Computed values

6-cation-layer unsupported (112) slab of anatase TiO$_{2}$ (space group I41/amd), 4 H$_{2}$O adsorbed on each surface per 29 Å² cell / HSE06 on r²SCAN+rVV10 geometries (remark: not checked against measurements; these methods wrongly put other TiO2 phases below rutile) / energy above the bulk rutile polymorph (P42/mnm) plus free H$_{2}$O at 0 K: -299.1 meV per cation / E$_{rel}$ of the parent bulk (ref. bulk rutile, P42/mnm): -91.7 meV per cation